* WGa [Cmcm]: DFT-PBEsol atomic volume 15.0 Å³/atom
* RhPdZnAl [P4mm], at 6 GPa: MACE-MPA-0 (machine-learned potential) (remark: without LO-TO splitting) highest Γ-point phonon frequency 317 cm^-1
* Ta2ZrSi6 [C222]: DFT-PBEsol (remark: without LO-TO splitting) highest Γ-point phonon frequency 403 cm^-1
* PtNi2 [Cmcm]: DFT-HSE06 DOS near E_F (about ±0.2 eV) 0.312 states/eV per atom, spin polarization ratio near the Fermi energy -16.11 %, maximum spin magnetic moment on a single atom 1.189 μB